DFT results

Within PBE0@PBE, Br$_3$Cl$_3$Cs$_2$Zn$_2$ (P$\bar{6}$m2, no. 187) (under biaxial strain of +2.4% in the (10$\bar{1}$0) plane, other dimensions fixed) is found to have a calculated electronic band gap of 5.4 eV. La$_2$O$_6$SrTi (R32, no. 155) was studied in SevenNet-l3i5 (machine-learned potential), where its average volume per atom equals 18 Å^3/atom.